First-principles data

formula; system; functional; distance between vanadium and the coordinating oxygen of the ligand [Å]; V–O(oxo) bond distance [Å]; shortest V–Ow bond distance [Å]; longest V–OH2 bond length [Å]
aqueous [VO(NO3)(H2O)4]⁺; "distorted octahedral, doublet, ligand bound by 1 O; ligand, in any protonation state: nitrate"; B3LYP-D4/C-PCM with no outer waters; 2.021; 1.575; 2.038; 2.250